{"formula": "amorphous InGaZnO4 with a low mass density of 4.75 g cm⁻³", "case": "Zn atom (neighbours O at 1.82, 1.88 and 1.91 Å; nearest metal Zn at 3.08 Å; 2.15 Å from the defect) at an O vacancy (charge +1; the missing O was bonded to 1 In and 3 Zn; nearest metals In at 2.1 Å, Zn at 2.1 Å, Zn at 2.4 Å, Zn at 3.0 Å and Zn at 3.1 Å)", "xc": "LAK on r2SCAN geometries", "remark": "not checked against measurements; a learned potential made the glass; it may ionize in a larger cell; the isotropic part lacks core polarization; this form is never the stable one in HSE06", "isotropic HFCC of ⁶⁷Zn [MHz]": 1.3, "smallest-magnitude principal value of the ⁶⁷Zn hyperfine tensor [MHz]": 0.8, "⁶⁷Zn hyperfine principal value (intermediate in magnitude) [MHz]": -1.7, "principal ⁶⁷Zn HFCC (largest in magnitude) [MHz]": 4.8}